Computed values

Task: estimate the r2SCAN result for TlTi₂C [R3̄m].
Answer: shear modulus 90 GPa and elastic modulus 221 GPa

Q: What does r2SCAN, calibrated give for CsFeO4 [Pnma]?
A: The δIS(⁵⁷Fe) is -1.34 mm/s.

Task: estimate the Boltzmann equation in PET-MAD, on a structure that the potential relaxed and DFT didn't result for beryllium sulphide (BeS) [F4̄3m] (temperature: 300, grain: 20).
Answer: off-diagonal share of the lattice thermal conductivity at 300 K in an MLIP-based BTE calculation 0.62 %, relative weight of the four-phonon channel in the scattering of phonons that carry heat, from MLIP-based Boltzmann transport at 300 K 5.5 %, Λ50 at 300 K (phonon BTE, MLIP) 204.8 nm, MLIP lattice thermal conductivity in the a direction at 300 K from the phonon BTE 163.35 W/(m K), lattice contribution to the thermal conductivity along b at 300 K (Boltzmann transport, ML interatomic potential) 163.35 W/(m K) and lattice contribution to the c-axis thermal conductivity at 300 K from Boltzmann transport theory with a machine learning potential (MLP) 163.35 W/(m K)

Q: What does Boltzmann equation in PET-MAD, on a structure that the potential relaxed and DFT didn't give for Nb₂CaO₄ [Pbcm] (temperature: 300)?
A: The off-diagonal share of the lattice thermal conductivity at 300 K in an MLIP-based BTE calculation is 1.70 %, the relative weight of the four-phonon channel in the scattering of phonons that carry heat, from MLIP-based Boltzmann transport at 300 K is 5.4 %, the Λ50 at 300 K (phonon BTE, MLIP) is 49.9 nm, the MLIP lattice thermal conductivity in the a direction at 300 K from the phonon BTE is 17.75 W/(m K), the lattice contribution to the thermal conductivity along b at 300 K (Boltzmann transport, ML interatomic potential) is 21.98 W/(m K) and the lattice contribution to the c-axis thermal conductivity at 300 K from Boltzmann transport theory with a machine learning potential (MLP) is 6.58 W/(m K).

Task: estimate the r2SCAN+rVV10 result for the (011) surface of Cs2CdSnTe4 [Fddd].
Answer: E_vac − E_VBM 4.41 eV

Task: estimate the r2SCAN result for Be₂Ti₂C₃ [P6₃/mmc].
Answer: ΔHf -0.55 eV/atom

Q: What does r2SCAN give for TaKSb₂O₆ [Pa3̄]?
A: The atomic volume is 17.0 Å^3/atom.

Q: What does Boltzmann equation in r2SCAN+rVV10 give for Ga₃AgTe₅ [R3] (temperature: 300)?
A: The mean relative phonon linewidth at 300 K (dispersion-corrected r2SCAN) is 20.4 %.

Task: estimate the r2SCAN result for InCdCuCs₂S₄ [Cc].
Answer: atomic volume 28.1 Å^3/atom

Task: estimate the HSE06 result for Rh₂GeO₅ [P1̄].
Answer: ΔHf -1.15 eV/atom

Task: estimate the r2SCAN+D4 result for Pt₂Te₃ [P6₃/mmc].
Answer: ρ_calc 10.94 g/cm3, signed distance to the hull of all other phases (positive above) 115 meV/atom and density of states at the Fermi energy 0.59 per eV per atom

Task: estimate the HSE06 result for Pb2Re2O9 [C2/c].
Answer: computed smallest valence-to-conduction band separation at the same k-point 4.02 eV and bandgap calculated with spin–orbit coupling (SOC) 3.83 eV

Task: estimate the r2SCAN result for NiTiTe2 [P-3m1].
Answer: maximum magnetic moment on an individual atom 0.77 μ_B, saturation magnetic polarisation Js 0.00 T and modulus of the electron spin polarization P(EF) 64 %

Task: estimate the r2SCAN result for RbHg2AlTe4 [P3121] (temperature: 300).
Answer: lattice thermal conductivity κL in the c direction at 300 K from the phonon BTE with the r2SCAN functional 0.20 W/(m K)

Q: What does HSE06 give for Li₁₈ZnNi₃Mn₄C₈O₂₄F₁₈ [P3]?
A: The computed smallest valence-to-conduction band separation at the same k-point is 2.59 eV.

Q: What does r2SCAN give for Ag₃MgSc₄ [Pmmm]?
A: The K0 is 77 GPa.

Q: What does r2SCAN give for hafnium pyrophosphate (HfP₂O₇) [P2₁/c]?
A: The static relative permittivity is 7.0.

Task: estimate the r2SCAN+U result for K2ZnV2O7 [P42/mnm].
Answer: atomic volume 16.5 Å^3/atom

Task: estimate the r2SCAN result for Mo₅Nb₆Hf [P3m1].
Answer: electron-phonon resistivity at 300 K 16.8 micro-ohm cm

Task: estimate the phonons alone in r2SCAN, at 300 K result for Zr4InC3 [P63/mmc] (spin-orbit: if heavy).
Answer: r2SCAN electron-phonon resistivity at 300 K, SOC-corrected where applicable 23.19 micro-ohm cm and electron mean free path λ at 300 K (r2SCAN, with any SOC correction) 12.2 nm

Task: estimate the r2SCAN+rVV10 result for InZnCdOF₅ [Cmmm].
Answer: energy separation to the next conduction band at the CBM 2.51 eV, smallest separation ΔE_min to the next band for near-edge hole states 0.49 eV, mh* along the lightest direction 2.06 m_0, splitting between the spin-up and spin-down valence band maxima 0.00 eV and splitting between the top two valence bands at the VBM 1.03 eV

Task: estimate the r2SCAN result for NiNb₂ (3 1 2) [I4/mcm] (without spin polarization).
Answer: work function 4.18 eV

Q: What does r2SCAN give for AlRhSi₆ [R3̄]?
A: The atomic volume is 16.2 Å^3/atom.

Task: estimate the r2SCAN result for the (100) surface of Hf6InSb [Pm-3].
Answer: surface formation energy 1.70 J/m^2